Calculated properties

| crystal | space group | case | method | remark | substitutional energy [eV] |
|---|---|---|---|---|---|
| Ag2BiInS4 | Pmn21 | Hg substituting for In, 1 in 4 | BEEF-vdW | doubtful: it includes the strain energy of another functional's geometry | 2.08 |
| C-type Lu₂Si₂O₇ | - | Ta atom occupying a Lu lattice site (Ta(Lu)), 1 in 6 | HSE | - | 5.57 |